Calculated properties

amorphous InGaZnO4, reaction Zn-O + H2 → Zn-H + H-O of one molecule with one Zn-O bond, at one 1.99 Å bond picked as typical, with the attacked Zn bonded to 4 O, and the leaving O to 3 Zn and 1 In at angles of 107°, 108° and 126° to the bond, in the product; r2SCAN+rVV10 (remark: a learned potential made the glass; other bonds change too; reducing the cations instead may be far more favourable); atoms-in-molecules (AIM) charge on the Zn undergoing attack: 1.19 e; QTAIM charge of the leaving O atom: -1.28 e; Bader charge of the molecule-derived attacking H: -0.41 e; Bader charge q(H) of the transferred atom: 0.53 e
amorphous Zn2SiO4, reaction Zn-O + H2 → Zn-H + H-O of one molecule with one Zn-O bond, at one 3.4 Å bond picked for a low transition state, with the attacked Zn bonded to 3 O, and the leaving O to 1 Si and 1 Zn at angles of 107° and 120° to the bond, in the product; r2SCAN+rVV10 (remark: a learned potential made the glass; other bonds change too; reducing the cations instead may be far more favourable; the attacked bond doesn't fully break); atoms-in-molecules (AIM) charge on the Zn undergoing attack: 1.14 e; QTAIM charge of the leaving O atom: -1.46 e; Bader charge of the molecule-derived attacking H: -0.41 e; Bader charge q(H) of the transferred atom: 0.59 e